DFT results

Task: estimate the DFT (r2SCAN) result for trigonal N2SrZn2 (space group P-3m1, no. 164).
Answer: average phonon frequency of the Sr atoms 151 cm-1, average phonon frequency of the Zn atoms 170 cm-1 and average phonon frequency of the N atoms 412 cm-1

Task: estimate the DFT (r2SCAN) result for orthorhombic B2Ba2Mg2O10Te (space group Cmce, no. 64).
Answer: rms displacement of Ba along the a axis at 298 K 0.090 Å, root-mean-square displacement of barium atoms along b at 298 K 0.085 Å, root-mean-square displacement of barium along the c axis at 298 K 0.071 Å, rms displacement of Mg along the a axis at 298 K 0.084 Å, root-mean-square displacement of magnesium atoms along b at 298 K 0.071 Å and root-mean-square displacement of magnesium along the c axis at 298 K 0.091 Å